Simulation summary

crystal & space group & lab value & functional & formation energy from the elements [eV per atom] \\
\hline
lithium metathiogermanate & C2/m & - & DFT (r2SCAN) & -0.91 \\
K2Ge2Si2O7 & P-3m1 & - & r2SCAN+rVV10 & -2.42 \\
Cs2VOF5 & Cm & - & DFT (r2SCAN) & -3.08 \\
Y2Pt & Pnma & - & DFT-LDA & -0.94 \\
barium metatitanate & R3m & BaTiO3 (P4mm): formation enthalpy -1659.8 kJ/mol (298 K) & DFT (r2SCAN) & -2.71 \\
Pd2InSb & Fm-3m & - & hybrid DFT (HSE06) & -0.47 \\
NH4BiI4 & C2 & - & HSE06+D3 & -0.47 \\
Li7Si2 & P-6m2 & - & DFT (r2SCAN) & -0.23 \\
MgZnTe2 & Pmn21 & - & r2SCAN+rVV10 & -0.77 \\
Ba2AcPaO6 & R-3 & - & r2SCAN+rVV10 & -3.58 \\
Pd3CdTlPb & P-6m2 & - & DFT (r2SCAN) & -0.27 \\
Ga2GeSe2 & P3m1 & - & optB86b-vdW & -0.44 \\